## low-density amorphous structure of InGaZnO4 at 4.75 grams per cubic centimetre, O atom (bonded to 1 In, 1 Ga and 1 Zn; 3.79 Å from the defect) at an O vacancy holding one H (charge +1; as H on metal; the missing O was bonded to 2 Ga and 1 Zn; nearest metals Zn at 2.0 Å, Ga at 2.5 Å, Ga at 3.3 Å, In at 3.6 Å and In at 3.7 Å)
r²SCAN results
remark: not checked against measurements; a learned potential made the glass; includes a lasting rearrangement of the glass; without the cell's charged background, about 0.2 eV higher per unit of positive charge; with the core hole its sign may differ
initial-state O 1s core-level shift (CLS) from the mean O binding energy in the defect-free film: -0.40 eV
change in the atom's initial-state O 1s binding energy on introducing the defect: -0.31 eV